First-principles data

Crystal; Space group; Functional; Remark; Formation energy per atom [eV per atom]
HfMoCN; R3m; PW91; doubtful: it includes the strain energy of another functional's geometry; -0.78
ordered W0.5Mo0.5Se2; P-6m2; SCAN; doubtful: it includes the strain energy of another functional's geometry; -0.57